Simulation summary

At the r2SCAN meta-GGA level, Ir1 O6 Sr2 V1 (C2/m) shows a net magnetization of 0.00 μ_B/atom.